Ba2MgRe2N6 (space group R-3m, no. 166) / DFT-r2SCAN / field gradient Vzz (Ba): 14.2 ×10²¹ V/m² / field gradient's asymmetry (Ba): 0.00 / quadrupole coupling size (Ba): 81.0 MHz / highest NQR line (Ba): 40.5 MHz / field gradient Vzz (Mg): -0.28 ×10²¹ V/m² / field gradient's asymmetry (Mg): 0.00
Ta3AuN (space group Cmcm) / DFT-r2SCAN / interband ε2 (3 eV): 19 / interband ε2 (5 eV): 8.4